Simulation summary

Task: estimate the HISS result for defect complex V_O + 2 F near the heterointerface of an amorphous Al₂O₃ film on amorphous InGaZn₄O₇ (distance from interface 1 into the amorphous Al₂O₃: 1.9 Å) (remark: one site in one model; the same calculation in HSE06 missed its lab check).
Answer: (+1/0) charge transition level above the a-InGaZn₄O₇ VBM 1.06 eV

Task: estimate the HSE06 result for defect complex V_O + 2 H near the heterointerface of an amorphous HfO₂ film on amorphous InGaZn₄O₇ (distance from interface 2 into the amorphous InGaZn₄O₇: 0.9 Å) (remark: one site in one model; one charge is only metastable; includes a wider rearrangement of the stack; this method missed its lab check).
Answer: (+2/0) charge transition level above the a-InGaZn₄O₇ VBM 3.49 eV